## CrGe$_2$LiO$_6$ (space group P2$_1$/c)
HSEsol results
shear modulus (isotropic average): 65.7 GPa
Young's modulus of a randomly oriented polycrystal: 166 GPa
ν (polycrystalline): 0.259
C11: 209 GPa
C12: 91.2 GPa
C13: 73.1 GPa